Computed values

Formula & Space group & Case & Method & Remark & Initial-state component of the Y 3d XPS chemical shift, referenced to yttrium substituting for hafnium in the -1 charge state [eV] \\
\hline
HfZrO4 & Pc, no. 7 & Y at the Hf position complexed with F at the O position, polar orthorhombic phase, Hf and Zr in alternate (001) planes, charge -2, on the O site with 2 Zr at 2.04 to 2.16 Å and 1 Hf at 2.13 Å, atom: Y with 7 O at 2.15 to 2.56 Å and 1 F at 2.35 Å, part of the defect & r2SCAN ΔSCF & such values missed their lab check, which had only other elements & 0.16 \\